* amorphous SiSrTaON (15.9 at.% Si, 15.9 at.% Sr, 9 at.% Ta, 37.3 at.% O and 21.9 at.% N): DFT-HSE06 (remark: a learned potential made the glass) theoretical E_g including tail states 3.78 eV
* amorphous SiTaAlON (21.3 at.% Si, 11.9 at.% Ta, 1.8 at.% Al, 44.8 at.% O and 20.2 at.% N): DFT-HSE06 (remark: a learned potential made the glass) theoretical E_g including tail states 3.40 eV
* amorphous aluminum silicon titanium oxide (Si/(Al+Si+Ti) = 0.47, Ti/(Al+Si+Ti) = 0.05): DFT-HSE06 (remark: a learned potential made the glass) theoretical E_g including tail states 4.99 eV
* amorphous SiAlYON (24.9 at.% Si, 9.2 at.% Al, 2.6 at.% Y, 55.1 at.% O and 8.2 at.% N): DFT-HSE06 (remark: a learned potential made the glass) theoretical E_g including tail states 4.94 eV
* amorphous SiYMgAlON (17.6 at.% Si, 11.2 at.% Y, 8 at.% Mg, 3.2 at.% Al, 49.7 at.% O and 10.2 at.% N): DFT-HSE06 (remark: a learned potential made the glass) theoretical E_g including tail states 4.60 eV
* amorphous Sr54Si40Al6 oxide: DFT-HSE06 (remark: a learned potential made the glass) theoretical E_g including tail states 5.16 eV
* amorphous strontium aluminum silicon lanthanum oxide (Al/(Sr+Al+Si+La) = 0.32, Si/(Sr+Al+Si+La) = 0.15, La/(Sr+Al+Si+La) = 0.12): DFT-HSE06 (remark: a learned potential made the glass) theoretical E_g including tail states 4.85 eV
* amorphous AlSiON (22.6 at.% Al, 17.7 at.% Si, 40.6 at.% O and 19.1 at.% N): DFT-HSE06 (remark: a learned potential made the glass) theoretical E_g including tail states 4.32 eV
* amorphous silicon titanium aluminum oxide (Ti/(Si+Ti+Al) = 0.09, Al/(Si+Ti+Al) = 0.06): DFT-r2SCAN (remark: a learned potential made the glass) theoretical E_g including tail states 3.71 eV
* amorphous silicon magnesium oxide (Mg/(Si+Mg) = 0.365): DFT-HSE06 (remark: a learned potential made the glass) theoretical E_g including tail states 5.48 eV